DFT results

r2SCAN run on Nb5Si3 on Si(001), with segregated S finished: interface energy = 1.27 J/m²
r2SCAN+rVV10 run on trigonal La₂O₃(0001)/tetragonal PbClF(001) finished: work of separation = 0.46 J/m², shortest distance across = 2.30 Å, interface dipole = -1.37 eV
r2SCAN+rVV10 run on I4/mcm Hf2Ge(211) on Fm-3m CaO(100) (remark: this method failed a lab check: work of separation) finished: work of separation = 1.02 J/m²
r2SCAN run on amorphous Al₂O₃ with a crystalline Zr₃WC₄ metal gate, with 2 O/nm² at the interface (remark: a learned potential made the glass) finished: work function of the parted electrode = 4.442 eV, unrelaxed work of separation = 3.097 J/m²
a dielectric-dependent hybrid+SOC run on β-AlIn0.5Ga0.5O3/β-Ga2O3 on β-AlIn0.5Ga0.5O3(010) finished: electron barrier from the first layer into the second = -0.122 eV, calculated first layer's gap = 5.136 eV, calculated second layer's gap = 4.935 eV
r2SCAN with HSE06 band edges run on Zr3Co on ZnO(10-10) (remark: this method failed its lab check) finished: electron barrier = -0.27 eV, hole barrier = 2.77 eV
r2SCAN run on MoSi₂ contact to CdS(0001) finished: interface energy = 1.40 J/m²
r2SCAN+rVV10 run on cubic ZnRh₂O₄(111)/hexagonal MoSe₂(0001) finished: work of separation = 1.13 J/m², shortest distance across = 2.40 Å, interface dipole = -0.72 eV
r2SCAN+rVV10 with HSE06 band edges run on I4/mmm In(101) on P-4m2 AlInAs2(112) [zincblende (110)] (remark: this method failed a lab check: a barrier's change between two metals on one substrate) finished: electron barrier = 0.75 eV, hole barrier = 0.65 eV
r2SCAN+rVV10 run on I4/mmm WSi2(110) on Im-3m W(111) finished: work of separation = 4.83 J/m², shortest distance across = 2.38 Å, contact potential = 0.03 eV
r2SCAN with HSE06 band edges run on HfNi2Ga on AlGaAs2(110) (remark: this method failed its lab check) finished: electron barrier = 0.72 eV, hole barrier = 1.02 eV
r2SCAN+rVV10 run on P21/m Ir4Si5(001) on P42/mnm MgF2(100) (remark: this method failed a lab check: work of separation) finished: work of separation = 0.59 J/m²